When the vacancy-aluminum pair (Va_O–Al_Y) in bixbyite Y₂O₃ (charge +1, spin 1/2, on the Y site with 6 O at a mean 2.28 Å, about C1 symmetry, nucleus: Y with 5 O at 2.20 to 2.34 Å, 4.1 Å from the atom with the most spin) is calculated with HSE06 (remark: hardly checked against measurements for such a metal; the orbital term is left out, and may be large; the isotropic part lacks core polarization), the isotropic ⁸⁹Y hyperfine coupling a is -72.7 MHz and the axial ⁸⁹Y hyperfine coupling b (A∥ = a + 2b) is -4.99 MHz.